Calculated properties

Calculations on a defect pair of substitutional S and a C interstitial defect in Si (charge +1, spin 1/2, about Cs symmetry, nucleus: Si with 1 C at 1.89 Å and 3 Si at 2.34 to 2.43 Å, 1.89 Å from the atom with the most spin) with PBEsol on HSE06 geometries (remark: another electronic state than HSE06's; the isotropic part lacks core polarization) yield an isotropic ²⁹Si hyperfine coupling a of 4.79 MHz and an axial ²⁹Si hyperfine coupling b (A∥ = a + 2b) of 0.70 MHz.